When aqueous [AsO2(C3H2O4)(OH)]²⁻ (tetrahedral, singlet, ligand bound by 1 carboxyl O; ligand, in any protonation state: malonate) is calculated with B3LYP-D4/C-PCM with no outer waters, the harmonic wavenumber of the highest-frequency mode is 3172 1/cm.
When the band of the Si-O stretch of OH bonded to Si (mixed with the motion of the slab's own bonds; the higher in wavenumber of 2 such; 2 modes per cell) at the reacting site before the step O-HfCl3* + MeNH2 → O-HfCl2(NHMe)* + HCl (earlier: HfCl4 binds at O-H and loses Cl as HCl) on hydroxylated α-cristobalite SiO₂(101) (single silanols, 4.9 OH/nm²) (lateral cell size 1.6 nm²) is calculated with r2SCAN+rVV10, the average length of the stretching bonds is 1.615 Å, the Cartesian interatomic force constant along the bond is 28.7 eV/Å² and the relative weight of the specified vibration in the band is 70 %.
When the reaction Ru(acac)2(CO)2* → Ru(CH3C(O)CHC(CH2)O)(acac)(CO)2* + H* on Ru(10-15) precovered with 5.9 Al per nm² (1.69 nm² cell, acac: acetylacetonate) is calculated with rev-vdW-DF2, the r(C···H) of the scissile bond in the transition structure is 1.51 Å, the modulus of the imaginary harmonic frequency of the transition structure on a rigid slab is 984 1/cm, the q_ads(TS), net Bader charge is -3.35 e and the zero-point energy correction to the forward activation energy is -0.12 eV.
We ran HSE06 on oxygen interstitial near the heterointerface of an amorphous HfO₂ film on amorphous InGaZnO₄ (0.0 Å into the amorphous HfO2 from interface 1, bonded to 2 O at charge +2, bonded to 1 Ga + 1 Hf + 1 Zn at charge -2, Fermi level at the VBM of amorphous InGaZnO4, against O2 molecules) (remark: one site in one model; includes a wider rearrangement of the stack; the defect moves or rebonds away from this site; not checked against measurements) and found that its formation energy of the defect with charge q = 0 is 0.49 eV and its formation energy of the defect with charge q = -1 is 3.61 eV.
We ran r2SCAN+rVV10 on MeOH adsorbed on 4H-SiC(000-1), with one H on each top C atom (molecularly adsorbed at 1.02 per nm²) (remark: not checked against measurements) and found that its adsorption energy E_ads (negative = exothermic) is -0.25 eV.
We ran B2GP-PLYP-D3(BJ)//ωB97X-D3(BJ) on gaseous HfH3 (name: hafnium trihydride) (remark: this method's mean absolute error is over its lab check's limit; a ground state's spin is unsure) and found that its electron affinity (adiabatic) is 0.49 eV.
We ran r2SCAN+rVV10 on an S atom (in F3S, which has no bond to the surface; bonded to 3 F) of reacted SF6 (split into F3S (with no bond to the surface) and 3 × F (on Cu)) on bare Cu(100) (coverage 0.99 per nm²) (remark: other products may be lower) and found that its S-F bond length (min) is 1.55 Å, its longest S–F bond length is 1.57 Å and its vertical position with respect to the top non-H surface atom prior to adsorption is 2.8 Å.
We ran r²SCAN on P on Ge's site next to Y on Ge's site in α-quartz GeO2 (P3121) (charge 0, C1 symmetry, local vibrational mode: the 4th highest of 9, mainly a stretch of O-P) (remark: may lie within the host's longitudinal optical band) and found that its KE(O)/KE(mode) for O at 1.56 Å from defect P (higher ratio of 2 such atoms) is 0.62, its proportion of the vibrational mode's kinetic energy localised on the phosphorus of the defect is 0.14, its kinetic energy distribution (KED) fraction for the more weakly contributing of 2 O atoms located 1.56 Å from the defect P is 0.06, its modal KE fraction (O neighbour, 1.49 Å from defect P) is 0.03 and its modal KE fraction (O neighbour, 1.54 Å from defect P) is 0.03.
When a Ga atom (bonded to 4 O; 3.42 Å from the defect) at an O vacancy with one H 2.5 Å away (charge -1; as H on metal; the missing O was bonded to 1 In and 2 Zn; the metals nearest to the vacant site are Zn at 1.2 Å, In at 1.9 Å, Zn at 2.8 Å, Ga at 3.1 Å and Ga at 3.4 Å) in reduced-density amorphous InGaZnO₄ (ρ = 5.24 g cm⁻³) is calculated with LAK on r2SCAN geometries (remark: such values missed their lab check; a learned potential made the glass; metals trap two of the electrons, and in HSE06 such forms are almost never as stable as charge +1), the gallium-71 quadrupolar coupling C_Q is -12.7 MHz.
We ran rev-vdW-DF2 on one Zn atom filling a single Ru vacancy 2.1 Å beneath the Al/Ru-terminated (110) facet of RuAl and found that its Δz of Zn from the topmost clean-surface atoms (positive outward) is -2.03 Å, its displacement Δr of Zn from its nominal lattice site is 0.08 Å, its shortest Zn–Al distance is 2.66 Å, its shortest Zn–Ru distance is 2.78 Å, its Bader charge of the zinc atom is -0.24 e and its maximum displacement of the host atoms is 0.22 Å.
When vacancy-mediated migration of Cd in molybdenum phosphide (P-6m2, no. 187) (occupying the P lattice site, associated with a missing P atom) is calculated with PBEsol on r2SCAN geometries (remark: not checked against measurements; activation energies built on it missed their lab check), the migration energy in the (001) plane is 1.81 eV, the upper bound on the migration barrier for three-dimensional diffusion is 4.63 eV and the highest transition-state energy among the impurity hops, referenced to the ground-state impurity–vacancy complex is 1.75 eV.
We ran HSE06 on Ru replacing Bi in Aurivillius-phase strontium bismuth tantalate (Cmc2₁, no. 36) and found that its zero-phonon line (ZPL) for electron capture at q = +2 is 2.04 eV, its reorganization energy for electron capture by the q = +2 defect is 0.82 eV, its average phonon energy ⟨ħω⟩ for electron trapping at a defect of charge +2 is 74 meV, its classical nonradiative multiphonon (NMP) barrier for electron capture in charge state +2 is 0.46 eV, its luminescence peak if a centre of charge +2 captures an electron radiatively is 1.22 eV and its FWHM at 300 K of the luminescence from electron capture by a centre of charge +2 is 0.61 eV.